DFT results

Q: What does r2SCAN+SOC give for Fe$_3$Nb (Pm$\bar{3}$m, #221)?
A: The density of states within about 0.2 eV of the Fermi level is 0.838 states/eV per atom, the largest spin moment on one atom is 1.938 μB and the largest orbital moment on one atom, in size is 0.068 μB.

Task: estimate the HSE03 result for La$_2$Mg (I4/mmm, #139) (at 6 GPa).
Answer: density of states within about 0.2 eV of the Fermi level 0.849 states/eV per atom and mean Fermi velocity 4.915 10⁵ m/s